Simulation summary

## Zn₃MgSe₄ (P-43m, cubic), Hᵢ center, alloy with ordered site occupancies
hybrid DFT (HSE06) results
distance from the H atom to its nearest neighbour, Se (charge +1): 1.48 Å
distance from the H atom to its nearest neighbour, Zn (charge -1): 1.67 Å